r²SCAN with half a core hole predicts that an O atom (neighbours Ga at 1.82 Å (which has 4 O), Ga at 1.97 Å (5 O), In at 2.19 Å (5 O)) in amorphous In-Ga oxide (In:Ga = 1:5) (defect-free, quenched sample 4, 1 eV broadening, energy scale calibrated to ZnO's measured peak) (remark: such values missed their lab check; a learned potential made the glass) has an O K-edge absorption onset at a cross section of 0.25 Mb of 531.91 eV, a spectral centroid Ec of the oxygen K-edge absorption in the range 528 to 548 eV of 538.70 eV, an E_peak (O K-edge XAS, peak 1 of 4) of 533.5 eV, an energy of the 2nd of 4 maxima in the oxygen K-edge X-ray absorption spectrum of 535.5 eV, an energy position of peak 3 of 4 in the O K-edge absorption spectrum of 539.6 eV and a position of the 4th of 4 absorption peaks at the O K edge of 543.7 eV.
r²SCAN+rVV10 gives an unsupported (100) nanosheet comprising 6 cationic layers of antipolar Pbca-Hf₀.₅Zr₀.₅O₂ (indices defined for lattice constants 10.0, 5.2, 5.1 Å, hafnium and zirconium occupying alternate planes, double-sided adsorption with 2 HCl per side in a 27 Å² cell) (remark: not checked against measurements) a surface stress fxx (x along the 5.06 Å cell edge, tensile > 0) of -1.83 N/m, a surface stress component perpendicular to the 5.06 Å axis (positive in tension) of -2.46 N/m and an abs. shear surface stress (along the 5.06 Å cell axis) of 0.01 N/m.
r²SCAN predicts that a Mg–Sr defect pair (Mg_{Al}–Sr_{La}) in rhombohedral lanthanum aluminum oxide [No. 167] (charge 0, atom: Mg with 6 O at 1.96 to 2.19 Å, part of the defect) has a ground-state Bader charge of Mg of 1.66 e.
r²SCAN+rVV10//rev-vdW-DF2 gives the reaction 31 NiCp(NO)(g) + 31 SiHCl3(g) + 105 H2(g) → Ni31Si12(s) + 31 CpH(g) + 19 SiCl2(g) + 55 HCl(g) + 31 NH3(g) + 31 H2O(g) (remark: this method missed its lab check, putting depositions too far uphill) a ΔE_elec of reaction of -54.66 eV, a free energy change of the reaction at 200 °C, 1 bar of each gas of -51.34 eV, a free energy change of the reaction at 300 °C, 1 bar of each gas of -53.69 eV and a free energy change of the reaction at 400 °C, 1 bar of each gas of -55.72 eV.
HSE06 on r²SCAN geometries gives a Zn atom (bonded to 4 O; 3.66 Å from the defect) at interstitial H (charge +1; as a hydroxyl; nearest metals In at 2.6 Å, Ga at 2.7 Å, In at 2.7 Å, In at 3.3 Å and In at 3.4 Å) in amorphous multicomponent oxide with In, Ga and Zn cations in a mole ratio of 10:1:1 (remark: such values missed their lab check; a learned potential made the glass; includes a lasting rearrangement of the glass) a ⁶⁷Zn NQCC (C_Q) of 19.1 MHz.
r²SCAN + T-matrix and Boltzmann transport gives interstitial N in zinc-blende InP [F-43m] (neutral, 1 unpaired electron) (remark: this method missed its lab check; leaves out scattering by the defect's spin or reorientation; rough, as an atom is too loosely held to be harmonic) a 300 K lattice thermal conductivity at a defect density of 1E17 cm-3 of 63.8 W/m-K, a phononic thermal conductivity at 300 K with 1 × 10¹⁸ defects per cubic centimeter of 60.6 W/m-K, a lattice thermal conductivity κl (300 K, 1e19 defects/cm³) of 45.8 W/m-K, a lattice contribution to the thermal conductivity at 300 K with 1 × 10²⁰ defects per cm³ of 24.3 W/m-K and a phonon thermal conductivity at 300 K and a defect density of 1 × 10²¹ cm⁻³ of 10.8 W/m-K.
CCSD(T) with measured sublimation enthalpies and rev-vdW-DF2's formation energy of the solid gives the reaction 5 Mo(CO)6(g) + 3 SiCl4(g) + 6 H2(g) → Mo5Si3(s) + 30 CO(g) + 12 HCl(g) a reaction enthalpy ΔH at T = 298 K of 18.37 eV.
r²SCAN ΔSCF gives an O atom (of a hydroxyl; neighbours In at 2.26 Å (which has 6 O), In at 2.37 Å (6 O), In at 2.39 Å (5 O); H at 0.973 Å; 0.97 Å from the defect) at interstitial H (charge -1; as a hydroxyl; nearest metals Zn at 2.6 Å, In at 2.7 Å, Ga at 2.8 Å, In at 2.9 Å and In at 2.9 Å) in amorphous In-Ga-Zn oxide (In:Ga:Zn = 5:1:6) (remark: a learned potential made the glass; it may ionize in a larger cell; metals trap two of the electrons, and in HSE06 such forms are almost never as stable as charge +1; without the cell's charged background, about 0.2 eV higher per unit of positive charge) an O 1s XPS binding energy shift vs. the mean over O atoms in the defect-free film of 0.84 eV.
r²SCAN predicts that ruthenium diffusion along the Σ5 (310)[001] symmetric tilt grain boundary in fcc rhodium (remark: this method missed its lab check; may depend on the cell's width; not relaxed in its magnetic state) has a change in diffusion activation energy from bulk to boundary (direction of lowest activation energy) of -2.42 eV and a Qgb − Qv + E_seg (minimum over directions, E_seg < 0 for segregation) of -2.51 eV.
HSE predicts that a Sr–vacancy defect pair (Sr_{Hf}–V_{O}) in monoclinic hafnium dioxide (minimum-energy configuration at every charge state) (remark: not checked against measurements) has a double acceptor level (−/2−) above Ev of 4.94 eV, a pressure dependence of the (-1/-2) level above EV, d(ET − EV)/dP of 12 meV/GPa and a pressure coefficient of EC − ε(-1/-2) of -12 meV/GPa.
ωB97M-V/C-PCM//B3LYP-D4 gives the aqueous cleavage of the Ge-O bond of GeF3-OSiH3 (a cluster model of SiGe's oxide) by HF (3 further explicit waters, etchant at 1 mol/L, associative path) (remark: this method missed its lab check) a Gibbs free energy at 25 °C of adduct intermediate Int1 referenced to the infinitely separated reactants of -13.9 kJ/mol and a free energy of the second transition state (Ge–O bond formation and hydrogen transfer) with respect to the isolated reactants at 25 °C of -10.3 kJ/mol.
r²SCAN + one-dimensional multiphonon theory with HSE06 coupling gives a Se–vacancy defect pair (Se_{As}–V_{As}) in zincblende gallium(III) arsenide [No. 216] (total magnetization (μB): 1 for q = -1, 0 for q = -2, metastable minimum for q = -1) (remark: one charge is never the lowest (negative U); the same atoms are lower as another defect; it has rearranged away from the named sites; other routes probably dominate; depends on where the coupling is taken; such values missed their lab check badly, and real capture can be far faster) an electron-capture cross section of the -1 charge state at 300 K, direct multiphonon process of 1.1e-23 cm².
PBEsol ΔSCF on r²SCAN+rVV10 geometries predicts that a surface Si atom (bonded to 3 Co and 3 Si, and to C of the adsorbate; level with the adsorbate-free surface's top heavy atom) beside reacted AlMeCl2 (split into AlCl2 (on Co) and CH3 (on Si)) on bare CoSi2(111), ending in a Si-Co-Si trilayer (coverage 0.91 per nm²) (remark: its lab check passed, but had no case like this; other products may be lower) has a Si 2p3/2 core-level binding energy relative to EF (calibrated against one experimental peak) of 99.15 eV and a Si 2p3/2 core-level shift with respect to the substrate line of -0.42 eV.
harmonic transition-state theory on RPBE//rev-vdW-DF2 gives the reaction SiHCl3* → SiHCl2* + Cl* on Ni-terminated δ-Ni2Si(100) (axes b < a < c) precovered with 5.7 Cl per nm² (in-plane cell area 1.05 nm²) (remark: the barrier may be too high, as the path starts above the reactants' lowest state; the reactant is unbound in this method, so this means little) a log10(kf/s⁻¹) at 200 °C of 2.0, a log10(kf/s⁻¹) at 300 °C of 3.8 and a log10(kf/s⁻¹) at 400 °C of 5.0.
RPBE on r²SCAN geometries predicts that In diffusion by exchange with a vacancy in orthorhombic titanium monosilicide [No. 62] (on the Si site, paired with a V_Si, axes b < c < a) (remark: the same calculation in r2SCAN missed its lab check) has a Q at fixed vacancy concentration of 2.78 eV.
HSE06 ΔSCF on r²SCAN geometries gives a Mg–S defect pair (Mg_{B}–S_{N}) in c-boron nitride (charge 0, atom: S with 3 B at 1.78 Å and 1 Mg at 2.16 Å, part of the defect) (remark: such values missed their lab check, which had only other elements) a S 2p XPS chemical shift vs. S on the N site (q = +1) of -1.81 eV.
r²SCAN+rVV10 gives a surface O atom (bonded to H and 2 Zn; donating an H bond to O; 0.2 Å above the adsorbate-free surface's top heavy atom) beside reacted iPrOH (split into C3H7O (on Zn) and H (on O)) on (0001)-oriented wurtzite-phase ZnO, surface-hydroxylated to 5.6 bridging OH groups/nm² (coverage = 0.92/nm2) (remark: the slab has an unscreened polarization field; other products may be lower) a bond length d(O-H) of 0.97 angstrom, a smallest bonded O–Zn distance of 1.98 angstrom, a length of the longest oxygen–zinc bond of 2.06 angstrom and a H···O distance of the donated hydrogen bond of 1.86 angstrom.
transition-state theory with Eckart tunneling on ωB97M-V//ωB97X-D3(BJ) predicts that the gas-phase protolysis SiCl(CH3)2(NH2) + NH3 → SiCl(CH3)(NH2)2 + CH4 (remark: this method missed its lab check on rates) has a common logarithm of the high-pressure limiting rate coefficient in cm³ molecule⁻¹ s⁻¹ at 100 °C of -37.6, a common logarithm of the high-pressure limiting rate coefficient in cm³ molecule⁻¹ s⁻¹ at 200 °C of -32.8, a common logarithm of the high-pressure limiting rate coefficient in cm³ molecule⁻¹ s⁻¹ at 300 °C of -29.5 and a common logarithm of the high-pressure limiting rate coefficient in cm³ molecule⁻¹ s⁻¹ at 400 °C of -27.2.
r²SCAN predicts that an Ag atom dissolved interstitially in amorphous SiBCN with 8% H content (defect charge +1, energetically preferred site of each cell, arithmetic mean over cells) (remark: the glass is a bond-switching model; the guest binds to a flaw of the glass in some cells) has a Bader charge on the Ag atom of 0.50 e and a total magnetization of 0.0 μB.
HSE06 on r²SCAN geometries gives a Zn atom (bonded to 4 O; 3.21 Å from the defect) at an O vacancy with one H 3.5 Å away (charge -1; as H on metal; the missing O was bonded to 3 In and 1 Zn; the metals nearest to the vacant site are Zn at 1.5 Å, Zn at 1.7 Å, Zn at 1.8 Å, Zn at 2.4 Å and Zn at 3.2 Å) in InGaZnO₄ in the amorphous state (remark: such values missed their lab check; a learned potential made the glass; metals trap two of the electrons, and in HSE06 such forms are almost never as stable as charge +1; includes a lasting rearrangement of the glass) a ⁶⁷Zn NQCC (C_Q) of 21.2 MHz.
HSE06-D3(BJ)//r²SCAN+rVV10 gives the etch step F(g) → F (on its neighbour Ge), with none of the surface's bonds parted, though Ge-Ge is stretched to 3.0 Å (the first reaction of F• near the Si-Ge back bond of (*Ge)2(*GeF)SiF) on Si0.5Ge0.5(100)-(2×1), with one F on each dimer atom (near the site: one Ge atom starts bonded to Si at 2.38, Ge at 2.44, Ge at 2.45, Ge at 2.45 Å, 1.22 nm² cell) (remark: not checked against measurements; its electronic state is in doubt; one random arrangement of the alloy) a reaction energy with the separated reactants as the zero of energy of -2.43 eV.
binary-encounter-Bethe (BEB) theory on G0W0 levels//ωB97X-D3(BJ) predicts that gaseous Sr(C5Me5) (name: (pentamethylcyclopentadienyl)strontium) (remark: not checked against measurements) has an electron ionization (EI) cross-section peak energy of 62 eV.
r²SCAN gives an As–Cl defect pair (As_{Si}–Cl_{C}) in 4H-carborundum [No. 186] (C(h) and Si(h) sites, total moment 0 μB at q = +2 and 1 μB at q = +1, metastable geometry at q = +2) (remark: depends on the cell's size; such barriers missed their lab check, and real ones can be far lower) an Eb,p (classical, CC diagram, q = +1 before capture) of 0.64 eV.
HISS gives Co at the Ge position (Co_{Ge}) in argutite (germanium oxide) (spin magnetic moments of 1 and 0 μB in charge states 0 and -1, respectively) (remark: such values missed their lab check) a photon energy of vertical emission on electron capture at charge 0, if radiative of 2.90 eV, an optical ionization energy (vertical) for electron detrapping from charge -1 of 4.45 eV, a vertical emission energy for radiative capture of a hole by the defect in charge state -1 of 0.59 eV and an E_opt (vertical), hole photoionization to the valence band from charge 0 of 2.14 eV.
r²SCAN on r²SCAN+rVV10 geometries gives a Ga atom (in CH2Ga; bonded to C, and to 3 O of the surface) of the adsorbed product of the step O-GaMe2* → O-Ga(CH2)* + CH4 (earlier: GaMe3 binds at O-H and loses Me as CH4) on hydroxylated β-Ga₂O₃(010) surface with 5.8 terminal and 5.8 bridging OH groups per nm² (coverage = 0.73/nm2) (remark: the product may have lower forms) a Bader charge on Ga in the ground state of 1.61 e, a q_Bader(Ga) with the core hole (hole charge included) of 1.94 e and a core-hole-induced increase in the adsorbate's Bader electron count (overestimates CT) of 0.47.
r²SCAN predicts that Re at the Mg position (Re_{Mg}) in periclase (magnesia) (minimum-energy configuration at every charge state) (remark: the supercell may bias an open shell's anisotropy; not checked against measurements) has an isotropic elastic dipole in charge state +2 with the Fermi level at the VBM (positive for lattice expansion) of 6.6 eV.
ωB97M-V//ωB97X-D3(BJ) gives gaseous W(PF3)4⁺ (cation of: tetrakis(trifluorophosphine)tungsten) a multiplicity of the most stable spin state of 2.
PBEsol on r²SCAN geometries predicts that Hf diffusion by exchange with a vacancy in cubic ruthenium monosilicide [No. 221] (on the Si sublattice, in a pair with one Si vacancy) (remark: the same calculation in r2SCAN missed its lab check) has a Q at fixed vacancy concentration of 3.70 eV.
r²SCAN predicts that substitutional S–V_Al pair diffusion along the Σ3 (111)[1-10] symmetric tilt grain boundary in CsCl-type NiAl (remark: not checked against measurements; the defect's lowest form includes an antisite, and might come apart) has a ΔE_seg (reference: same defect in bulk NiAl, negative = segregation favored) of -0.61 eV.
LDA on r²SCAN+rVV10 geometries predicts that a free-standing (110) film of 6 cation layers cut from tetragonal (P42/nmc) ZrO2 (indexed on a 3.6 × 3.6 × 5.2 Å cell, with 1 HCl taken up on each face per 26 Å² cell) (remark: not checked against measurements; the bare film is only metastable; it may have no barrier to the lower form; only metastable) has an energy of adsorption on the initially bare film, per HCl (negative when energetically favoured) of -2.298 eV.
r²SCAN with a full core hole gives an O atom (neighbours Ga at 1.85 Å (which has 4 O), Zn at 2.06 Å (3 O), In at 2.12 Å (5 O), Zn at 2.16 Å (4 O); 2.47 Å from the defect) at an O vacancy (charge 0; the missing O was bonded to 1 Ga and 2 Zn; nearest metals Ga at 1.4 Å, Zn at 1.5 Å, Zn at 2.1 Å, Zn at 3.1 Å and In at 3.5 Å) in amorphous multicomponent oxide with In, Ga and Zn cations in a mole ratio of 2:1:3 (broadening of 1 eV, energy axis shifted so the ZnO peak matches experiment) (remark: not checked against measurements; a learned potential made the glass) an O K-edge XAS peak cross-section (1st of 3 peaks) of 0.82 Mb, an O K-edge XAS intensity at the top of peak 2 of 3 (as a cross section) of 0.92 Mb and an O K-edge NEXAFS cross section at the 3rd of 3 maxima of 0.69 Mb.
G0W0@ωB97X-D3(BJ)//ωB97X-D3(BJ) gives gaseous Ir(EtCp)(C2H4)2 (name: (ethylcyclopentadienyl)bis(ethylene)iridium) (remark: not checked against measurements) a negative of the energy of occupied level 19 relative to vacuum, counted from the highest, degenerate levels grouped of 18.3 eV, a negative of the energy of occupied level 20 relative to vacuum, counted from the highest, degenerate levels grouped of 18.6 eV, a negative of the energy of occupied level 21 relative to vacuum, counted from the highest, degenerate levels grouped of 19.0 eV, a negative of the energy of occupied level 22 relative to vacuum, counted from the highest, degenerate levels grouped of 20.6 eV, a negative of the energy of occupied level 23 relative to vacuum, counted from the highest, degenerate levels grouped of 22.6 eV and a negative of the energy of occupied level 24 relative to vacuum, counted from the highest, degenerate levels grouped of 23.4 eV.